With r2SCAN meta-GGA, we obtain for the (010) surface plane of orthorhombic Nb2O5 (niobium(V) oxide) [Pmmn] (6.4 Å thick film) a mean distance to the nearest neighbour of 1.866 Å, a distance between the film's outermost nuclei of 4.596 Å and a shortest distance between two atoms of 1.810 Å.
Calculations on monoclinic ordered Ga0.4Al0.6P(010) [Cm] (3.9 Å thick film) with r2SCAN meta-GGA yield a mean distance to the nearest neighbour of 2.277 Å, a distance between the film's outermost nuclei of 2.304 Å and a shortest distance between two atoms of 2.273 Å.
With DFT (PBEsol), we obtain for the (11-20) surface of TiO2 [P6222] (6.7 Å film) a mean distance to the nearest neighbour of 1.810 Å, a distance between the film's outermost nuclei of 4.420 Å and a shortest distance between two atoms of 1.801 Å.
With PBE+D3(BJ), we obtain for a sheet of PtSSe [P21/m] (1 layer) a mean distance to the nearest neighbour of 2.430 Å, a height between the outermost atoms of 2.666 Å, a lattice constant a of 3.617 Å and a lattice constant b of 6.271 Å.
Calculations on rhombohedral InCu3O2(0001) [R-3m] (13.0 Å thick film) with DFT (PBEsol) yield a mean distance to the nearest neighbour of 1.931 Å, a distance between the film's outermost nuclei of 10.59 Å and a shortest distance between two atoms of 1.821 Å.
Calculations on rhombohedral Zr4C3N(11-20) [R-3m] (8.3 Å thick film) with DFT (PBE) yield a mean distance to the nearest neighbour of 2.234 Å, a distance between the film's outermost nuclei of 6.530 Å and a shortest distance between two atoms of 2.189 Å.
Calculations on the (0001) surface of Ti3Ag [P63/mmc] (4.8 Å film) with DFT (PBEsol) yield a mean distance to the nearest neighbour of 2.745 Å, a distance between the film's outermost nuclei of 2.382 Å and a shortest distance between two atoms of 2.721 Å.
With DFT (PBEsol), we obtain for Heusler FeCo2Ge(110) [Fm-3m] (4.0 Å thick film) a mean distance to the nearest neighbour of 2.367 Å, a distance between the film's outermost nuclei of 2.265 Å and a shortest distance between two atoms of 2.342 Å.
With DFT (PBE), we obtain for a (001)-oriented film of ScAu2 (approx. thickness 13 Å, Cu instead of the outermost Au) a mean distance to the nearest neighbour of 2.795 Å, a height between the outermost atoms of 11.37 Å and a distance from a replaced site to the nearest atom of the rest of the film of 2.689 Å.
Calculations on hexagonal CdIn3(0001) [P63/mmc] (8.1 Å thick film) with DFT (PBE) yield a mean distance to the nearest neighbour of 3.325 Å, a distance between the film's outermost nuclei of 5.482 Å and a shortest distance between two atoms of 3.295 Å.
Calculations on hexagonal ordered TiSe0.5S0.5(11-20) [P-6m2] (8.2 Å thick film) with DFT (PBEsol) yield a mean distance to the nearest neighbour of 2.402 Å, a distance between the film's outermost nuclei of 7.089 Å and a shortest distance between two atoms of 2.293 Å.
With DFT (PBEsol), we obtain for the (11-20) surface of Cd2Hg2SeTe3 [P3m1] (4.5 Å film) a mean distance to the nearest neighbour of 2.674 Å, a distance between the film's outermost nuclei of 2.926 Å and a shortest distance between two atoms of 2.553 Å.
Calculations on a freestanding sheet of W2MoReSe7S with DFT (PBEsol) yield a mean distance to the nearest neighbour of 2.478 Å, a height between the outermost atoms of 3.495 Å, a lattice constant a of 3.238 Å, a lattice constant b of 11.19 Å, a mean distance from S to its 3 nearest neighbours of 2.375 Å and a mean distance from Se to its 3 nearest neighbours of 2.523 Å.
Calculations on the (11-20) surface of MnNiTe2 [R-3m] (7.6 Å film) with DFT (PBEsol) yield a mean distance to the nearest neighbour of 2.569 Å, a distance between the film's outermost nuclei of 6.046 Å and a shortest distance between two atoms of 2.511 Å.
Calculations on the (100) surface of ScPO4 [I-4] (11.4 Å film) with DFT (PBE) yield a mean distance to the nearest neighbour of 1.605 Å, a distance between the film's outermost nuclei of 10.51 Å and a shortest distance between two atoms of 1.477 Å.
Calculations on the (001) surface of ZrPt [Cmcm] (10.7 Å film) with DFT (PBEsol) yield a mean distance to the nearest neighbour of 2.700 Å, a distance between the film's outermost nuclei of 8.382 Å and a shortest distance between two atoms of 2.677 Å.